DFT results

* Cd$_4$ZnSe$_3$S$_2$ [Cm, #8]: PBEsol density 5.345 g/cm³, mean distance to the nearest neighbour 2.487 Å, lattice constant a 13.83 Å, lattice constant b 4.133 Å, lattice constant c 10.21 Å, β of the conventional cell 119.7 °